First-principles data

## Ti(NH2)(HI) adsorbed on TiN(100) exposing both N and Ti atoms
rev-vdW-DF2 results
remark: some starts fell apart, so it may be short-lived
shortest adsorbate-to-substrate Ti–N bond distance: 1.90 Å
shortest Ti(adsorbate)–Ti(surface) bond length: 2.84 Å
shortest adsorbate-to-substrate I–Ti bond distance: 3.31 Å
shortest adsorbate-to-substrate N–Ti bond distance: 2.22 Å
d(Ti–I) in the adsorbate: 2.70 Å
d(I–H) in the adsorbate: 1.85 Å